Calculations on P trapped at a vacancy of Si in TiSi2 (titanium disilicide) (Fddd) (5 Ti and 9 Si around the phosphorus atom) with DFT-r2SCAN yield a P Bader charge of -1.15 e and a phosphorus atomic volume V from Bader partitioning of 17.5 Å3.
With DFT-r2SCAN, we obtain for cleavage through a sheet of P on Si sites in the (111) plane of Si (elemental silicon) (Fd-3m) (1.95 P atoms/nm² (1 per 4 primitive surface cells), charge-neutral supercell, cleaved between atomic layers 2.36 Å apart, P on the relaxed cleavage surface) a P Bader charge of -1.25 e, a shortest phosphorus-silicon distance of 2.326 angstrom, a vertical position of P with respect to the outermost host atom (positive outward) of 0.22 angstrom and a P magnetic moment of 0.01 μ_B.
With DFT-r2SCAN, we obtain for P trapped at a vacancy of Al in RuAl (ruthenium monoaluminide) (Pm-3m) (8 Ru and 6 Al around the phosphorus atom) a P Bader charge of -0.24 e and a phosphorus atomic volume V from Bader partitioning of 12.3 Å3.
With r²SCAN (VASP), we obtain for P on Sb's site at the antiphase boundary on (110) in GaSb (gallium(III) antimonide) (F-43m) (charge state 0) a Bader charge of P at the site nearest the fault plane of -0.7 e, a d_min(P–Ga) at the site closest to the fault plane of 2.447 angstrom, an off-site shift Δr(P) at the site closest to the fault of 0.05 angstrom, a net atomic charge of P from Bader analysis, far from the fault of -0.8 e, a smallest phosphorus–gallium separation well away from the fault of 2.436 angstrom and a P off-site displacement (far from the fault plane) of 0.01 angstrom.
Calculations on cleavage through a sheet of P on Co sites in the (0001) plane of Co (P63/mmc) (4.78 P per nm² or 1 per 4 primitive cells of the plane, neutral cell, cut between atomic planes 1.98 Å apart, with P on the relaxed surface after cleaving) with DFT-PBEsol yield a P Bader charge of -0.46 e, a shortest phosphorus-cobalt distance of 2.368 angstrom, a vertical position of P with respect to the outermost host atom (positive outward) of -0.05 angstrom and a P magnetic moment of 0.02 μ_B.
With DFT-r2SCAN, we obtain for nitrogen at the phosphorus position (N_P) in zinc-blende indium monophosphide (charge 0, atom: P with 4 In at 2.55 to 2.59 Å, 4.1 Å from the defect) a ground-state q_Bader(P) of -0.83 e and a Bader charge difference Δq of P (defective minus pristine crystal) of -0.01 e.
With r²SCAN on r²SCAN+rVV10 geometries, we obtain for a P atom (in Cl2OP; bonded to O and 2 Cl, and to Cu of the surface) of reacted POCl3 (split into Cl2OP (on Cu) and Cl (on Cu)) on adsorbate-free Cu(111) (adsorbate coverage of 1.14 per nm²) (remark: other products may be lower) a ground-state partial charge on P from Bader analysis of 1.86 e, a Q_Bader of P (final state, incl. core-hole charge) of 1.30 e and an adsorbate Bader electron gain in the core-hole state (overstates charge transfer) of 0.86.
With r²SCAN on r²SCAN+rVV10 geometries, we obtain for a P atom (bonded to 3 H, and to Mo of the surface) of intact adsorbed PH3 on (110) surface of molybdenum with a 2×1 superstructure of oxygen in threefold hollows at half-monolayer coverage (adsorbate coverage of 0.89 per nm²) a ground-state partial charge on P from Bader analysis of 1.47 e, a Q_Bader of P (final state, incl. core-hole charge) of 0.26 e and an adsorbate Bader electron gain in the core-hole state (overstates charge transfer) of 0.68.
Calculations on a P atom (in F4P; bonded to 4 F, and to O of the surface) of reacted PF5 (split into F4HOP (with OH from the slab, with no bond to the surface) and F (on Al)) on hydroxylated α-Al2O3(0001), with 15.3 bridging OH per nm² (coverage 0.73 per nm²) with r²SCAN on r²SCAN+rVV10 geometries (remark: other products may be lower) yield a ground-state partial charge on P from Bader analysis of 3.86 e, a Q_Bader of P (final state, incl. core-hole charge) of 3.70 e and an adsorbate Bader electron gain in the core-hole state (overstates charge transfer) of 0.38.
Calculations on the carbon-phosphorus pair (C_Si–P_Si) in β-trisilicon tetranitride (charge -3, atom: P with 3 N at 1.53 to 1.72 Å and 1 C at 1.79 Å, part of the defect) with DFT-r2SCAN yield a ground-state q_Bader(P) of 3.29 e.
Calculations on the phosphorus-hydrogen pair (P_Si–H_i) in sinoite (disilicon dinitride oxide) (charge -2, atom: P with 2 N at 1.78 to 1.82 Å and 1 Si at 2.28 Å, part of the defect) with DFT-r2SCAN yield a ground-state q_Bader(P) of 0.66 e.
Calculations on P on C's site in 4H-SiC (P63mc) (4H polytype, charge +1, on the C site with 4 Si at 1.89 Å, atom: P with 4 Si at 2.14 to 2.15 Å, part of the defect) with DFT-r2SCAN yield a ground-state q_Bader(P) of -2.03 e.
With DFT-r2SCAN, we obtain for P trapped at a vacancy of Si in NiSi (nickel monosilicide) (Pnma) (6 Ni and 2 Si around the phosphorus atom) a P Bader charge of -0.30 e and a phosphorus atomic volume V from Bader partitioning of 13.9 Å3.
With DFT-r2SCAN, we obtain for P on N's site at the intrinsic stacking fault on (111) in GaN (gallium mononitride) (F-43m) (charge state 0) a Bader charge of P at the site nearest the fault plane of -1.11 e, a shortest interatomic distance from P at the site adjacent to the fault plane (closest site) of 2.199 angstrom, a net atomic charge of P from Bader analysis, far from the fault of -1.09 e, a distance between P and its closest neighboring atom, far from the fault of 2.198 angstrom and a relaxation volume far from the fault of 14.4 Å3.
With DFT-r2SCAN, we obtain for P on Pt's site at the intrinsic stacking fault on (111) in Pt (platinum) (Fm-3m) a Bader charge of P at the site nearest the fault plane of 0.50 e, a shortest interatomic distance from P at the site adjacent to the fault plane (closest site) of 2.288 angstrom, a net atomic charge of P from Bader analysis, far from the fault of 0.44 e, a distance between P and its closest neighboring atom, far from the fault of 2.281 angstrom and a relaxation volume far from the fault of 1.6 Å3.
Calculations on the phosphorus-vacancy pair (P_S–V_S) in 2H-moly disulfide (P63/mmc) (2H polytype, at the measured lattice, charge -1, atom: P with 3 Mo at 2.40 to 2.46 Å and 2 S at 3.07 to 3.09 Å, part of the defect) with DFT-r2SCAN yield a ground-state q_Bader(P) of -0.44 e.
Calculations on interstitial P in TiAl (P4/mmm) (most stable site, P next to 4 Ti and 2 Al) with DFT-r2SCAN (remark: run without spin, though r2SCAN would give the crystal moments) yield a P Bader charge of -2.41 e and a phosphorus atomic volume V from Bader partitioning of 21.6 Å3.
Calculations on P_i migration in Ru (elemental ruthenium) (P63/mmc) (highest-energy TS for 3D migration, P neighbors: 4 Ru) with DFT-r2SCAN yield a P Bader charge of 0.56 e and a phosphorus atomic volume V from Bader partitioning of 9.5 Å3.
Calculations on P on N's site at the I1 stacking fault on (0001) in InN (indium mononitride) (P63mc) (charge state 0) with DFT-r2SCAN yield a Bader charge of P at the site nearest the fault plane of -1.09 e, a shortest interatomic distance from P at the site adjacent to the fault plane (closest site) of 2.437 angstrom, a net atomic charge of P from Bader analysis, far from the fault of -1.10 e, a distance between P and its closest neighboring atom, far from the fault of 2.435 angstrom and a relaxation volume far from the fault of 15.9 Å3.
Calculations on silicon at the gallium position (Si_Ga) in 3C-gallium monophosphide (charge state +1) with DFT-r2SCAN yield an average partial charge from Bader analysis of 4 phosphorus atoms 2.3 Å away from the defect center of -1.03 e and an average partial charge from Bader analysis of 11 gallium atoms 3.9 Å away from the defect center of 0.80 e.
Calculations on a P atom (in a molecule with no bond to the surface; bonded to 3 O and C) of intact adsorbed BuPO3H2 on amorphous SiO2 with a surface Si-CH3 density of 4.1 nm⁻² (adsorbate coverage of 0.69 per nm²) with r²SCAN on r²SCAN+rVV10 geometries (remark: one small patch, and a learned potential made the glass) yield a ground-state partial charge on P from Bader analysis of 3.49 e, a Q_Bader of P (final state, incl. core-hole charge) of 2.77 e and an adsorbate Bader electron gain in the core-hole state (overstates charge transfer) of 0.07.
Calculations on P_i migration in CuAl2 (copper dialuminide) (I4/mcm) (highest saddle point for 3D diffusion, P coordinated by 3 Cu and 3 Al, host Al displaced from lattice sites) with DFT-r2SCAN yield a P Bader charge of -1.60 e and a phosphorus atomic volume V from Bader partitioning of 21.0 Å3.
Calculations on a P atom (bonded to 3 O and C) of gaseous butylphosphonic acid (BuPO3H2) (isolated gas-phase molecule) with r²SCAN on r²SCAN+rVV10 geometries yield a ground-state partial charge on P from Bader analysis of 3.45 e and a Q_Bader of P (final state, incl. core-hole charge) of 2.74 e.
With DFT-r2SCAN, we obtain for P substituted at the Ta position in non-crystalline Ta4N5 (averaged over the different sites) (remark: a learned potential made the glass) a q_Bader(P) of 1.10 e, a volume assigned to phosphorus by Bader partitioning of the charge density of 12.9 Å3, an atomic magnetic moment of P of 0.0 μ_B and a shortest interatomic distance from P of 1.70 angstrom.